DFT results

## hexagonal Mn<sub>3</sub>Ge, dilute Te solute
r2SCAN results
remark: it replaces Ge; with a chemical potential of -0.48 eV for the replaced atom
solution enthalpy referenced to the pure solute element: 0.76 eV

## BiSb<sub>7</sub>Te<sub>12</sub> in C2/m, No. 12, tin-for-antimony substitution (Sn<sub>Sb</sub>), 8j site at (0.15, 0.38, 0.19), most favorable growth conditions for the defect
r²SCAN+rVV10 with HSE06 band edges results
charge-state 0 formation energy (E<sub>F</sub> at the VB maximum): 0.05 eV
charge-state -1 formation energy (E<sub>F</sub> at the VB maximum): 0.05 eV

## TaSb<sub>3</sub>S<sub>8</sub> in R-3m, No. 166
r²SCAN+rVV10 results
overall nucleus-to-nucleus thickness of the 2D sheet: 3.09 Å
layer strain upon isolation from the bulk: 0.0 %
d<sub>interlayer</sub> (bulk): 5.93 Å
shortest interatomic distance between layers: 3.58 Å

## monoclinic Ag<sub>2</sub>CO<sub>3</sub>, (11-1) surface, top layer Ag, then 2 O, from the bulk band edges
r2SCAN results
E<sub>vac</sub> − E<sub>VBM</sub>: 5.2 eV

## ZnIn<sub>2</sub>Te<sub>3</sub>Se in P1, No. 1, iron-for-zinc substitution (Fe<sub>Zn</sub>)
r²SCAN+rVV10 with HSE06 band edges results
remark: further charges may be stable
ZPL of the conduction-band-to-defect transition (initial charge state +1): 1.35 eV
reorganisation energy λ for electron capture by a centre of charge +1: 0.14 eV
mean phonon energy E<sub>ph</sub> for capture of an electron by the +1 charge state: 19 meV
lower bound on the HR factor for electron capture at charge +1: 7.2
classical activation energy for non-radiative electron capture by a centre of charge +1: 2.70 eV
photoluminescence peak energy for radiative recombination of a conduction-band electron with the defect in charge state +1: 1.21 eV

## Mn<sub>3</sub>TeS<sub>8</sub> in R-3m, No. 166
r²SCAN+rVV10 results
ionisation energy I of the free-standing layer: 5.53 eV
single-layer electron affinity: 5.44 eV
net magnetisation M of the isolated layer: 9 μB per formula unit
overall nucleus-to-nucleus thickness of the 2D sheet: 2.76 Å
layer strain upon isolation from the bulk: -0.3 %
d<sub>interlayer</sub> (bulk): 5.76 Å

## fcc Pd, (100) surface, top layer Pd, then Pd
r2SCAN results
average surface stress (f<sub>xx</sub> + f<sub>yy</sub>)/2 (positive in tension): 2.1 N/m

## Sr<sub>2</sub>CaO<sub>3</sub> in P-3m1, No. 164, (10-11) surface, top layer a half layer of Sr, then O and Sr, from the bulk band edges
HSE06 results
E<sub>vac</sub> − E<sub>VBM</sub>: 4.0 eV

## Mn2GeS4 in Pnma
r2SCAN results
shortest Ge–S distance: 2.19 Å
shortest Mn–S distance: 2.51 Å

## La<sub>3</sub>Co<sub>2</sub>Ga<sub>3</sub> in C2/m, No. 12, (001) surface, top layer Ga, then La
r2SCAN results
electron work function: 3.2 eV

## Te<sub>4</sub>O<sub>9</sub> in R-3, No. 148, sulfur-for-oxygen substitution (S<sub>O</sub>), 18f site at (0.03, 0.18, 0.9)
HSE06 results
(4+/2+) CTL above the VBM: 1.41 eV
(4+/2+) CTL below the CBM: 2.17 eV
(2+/0) CTL above the VBM: 1.41 eV
(2+/0) CTL below the CBM: 2.16 eV

## Ba<sub>2</sub>HfTiO<sub>6</sub> in P4mm, No. 99, vacancy on the titanium sublattice (V<sub>Ti</sub>)
HSE06 results
remark: further charges may be stable
(2+/+) CTL above the VBM: 0.55 eV
(2+/+) CTL below the CBM: 3.50 eV
(+/0) CTL above the VBM: 0.88 eV
(+/0) CTL below the CBM: 3.18 eV
(0/4-) CTL above the VBM: 1.38 eV
(0/4-) CTL below the CBM: 2.67 eV

## zinc-blende InP in F-43m, No. 216, vacancy on the indium sublattice (V<sub>In</sub>)
HSE06 results
remark: v_In(0) can rearrange into a lower defect; the host may rearrange around v_In(0); v_In can rearrange into a lower defect
total spin moment for q = 0: 1 Bohr magnetons

## Ba<sub>4</sub>SeS<sub>3</sub> in Cmmm, No. 65, fluorine-for-sulfur substitution (F<sub>S</sub>), on the 4e position, fractional coordinates 0.25, 0.25, 0
HSE06 results
remark: further charges may be stable
(+/0) CTL above the VBM: 2.96 eV
(+/0) CTL below the CBM: 0.04 eV

## Ag2MgSnS4 in P-42m, interstitial H
r²SCAN with HSE06 band edges results
remark: further charges may be stable
unpaired-electron count n<sub>unp</sub> at a net charge of +1: 0.00
unpaired-electron count n<sub>unp</sub> at a net charge of 0: 1

## BaSe<sub>3</sub> in P-42<sub>1</sub>m, No. 113, vacancy on the selenium sublattice (V<sub>Se</sub>), Wyckoff 4e, fractional coordinates (0.19, 0.69, 0.48), defect formation energy minimized over allowed chemical potentials
r²SCAN+rVV10 with HSE06 band edges results
remark: further charges may be stable
midgap formation energy: 0.82 eV

## CdTe, Cr migration by the interstitial mechanism, zinc-blende, charge +1, unpaired electrons: 5
RPA+ on r²SCAN's orbitals results
remark: The lowest form's or the saddle's largest moves, in the smaller cell and then in HSE06, add up to over 0.8 Å, so HSE06's value is less sure; this method missed its lab check
migration energy for three-dimensional diffusion: 0.24 eV

## InAlSb<sub>2</sub> in I-42d, No. 122, vacancy on the antimony sublattice (V<sub>Sb</sub>)
r²SCAN+rVV10 with HSE06 band edges results
remark: further charges may be stable
(+/-) CTL above the VBM: 0.56 eV
(+/-) CTL below the CBM: 0.77 eV
(-/3-) CTL above the VBM: 1.04 eV
(-/3-) CTL below the CBM: 0.29 eV

## VRh in P4/mmm, (001) surface, ending in half a plane of Rh over V
r2SCAN results
average surface stress (f<sub>xx</sub> + f<sub>yy</sub>)/2 (positive in tension): 2.3 N/m

## Er<sub>2</sub>MgSe<sub>4</sub> spinel, vacancy on the selenium sublattice (V<sub>Se</sub>)
DD-RSH-CAM results
remark: further charges may be stable; 4f levels left out
(2+/0) CTL above the VBM: 2.37 eV
(2+/0) CTL below the CBM: 0.26 eV

## La<sub>2</sub>MgO<sub>4</sub> in Cmce, No. 64, (001) surface, top layer a half layer of O, then O
r2SCAN results
calculated band gap energy at the crystal face: 3.30 eV

## half-Heusler TiRhSb, (111) surface, top layer Sb, then Rh
r2SCAN results
electron work function: 4.7 eV

## Mn<sub>3</sub>B<sub>4</sub> in Immm, No. 71, dilute Al solute
r2SCAN results
remark: it replaces Mn
enthalpy of dissolution per solute atom at saturation: 0.46 eV
volume change ΔV: 1.6 Å³ per solute atom

## ZnSe, C migration by the interstitial mechanism, zinc-blende, charge +2
CCSD(T) embedded in RPA+ results
remark: this method missed its lab check
migration energy for three-dimensional diffusion: 0.70 eV